Q: What does HSE06 give for MnGeN2 in P63/mmc (remark: doubtful; without LO-TO splitting)?
A: The highest zone-center phonon is 795 cm-1.

Task: estimate the MACE-MPA-0 (machine-learned potential) result for Ni7Au in Fm-3m (remark: without LO-TO splitting).
Answer: highest zone-center phonon 278 cm-1

Task: estimate the r2SCAN result for CuZnInSe3 in Cm (remark: doubtful; without LO-TO splitting).
Answer: highest zone-center phonon 227 cm-1

Q: What does PBEsol give for BeZnTe2 in Pmn21 (under uniaxial strain of +1.2% in the [001] direction) (remark: without LO-TO splitting)?
A: The highest zone-center phonon is 486 cm-1.